1. SiHCl2 on tetragonal WSi2(112), Si-terminated, precovered with CH3 (4.8 nm⁻²), 1.24 nm² cell: rev-vdW-DF2 (remark: the surface itself rearranges; the layer rearranges into a higher form than its reference, and a lower one may exist) smallest bond length between Si of the adsorbate and W of the surface 2.56 Å, minimum Si-Si bond length between adsorbate and surface 2.80 Å, length of the Cl–Si bond in the adsorbed state 2.14 Å, length of the Si–H bond in the adsorbed state 1.50 Å